Calculations on an ordered monolayer of the alkyne C6H10 (R-C≡CH → RCC* + ½ H2, R = butyl) on uncoated RuAl(110) substrate (5.32 molecules per nm², 2 per cell) with rev-vdW-DF2 (remark: this kind of calculation missed its lab check; r2SCAN+rVV10's magnetism here may be an artefact; such tilts were far too large) yield a mean tilt angle θ of the tails relative to the surface normal of 12 °.
Calculations on an ordered monolayer of the phosphonic acid C7H9O3P (R-PO(OH)2 → RPO3H* + ½ H2, R = benzyl) on clean Al(111) single-crystal surface (4.84 molecules per nm², 2 per cell) with rev-vdW-DF2 (remark: this kind of calculation missed its lab check; such tilts were far too large) yield a mean tilt angle θ of the tails relative to the surface normal of 27 °.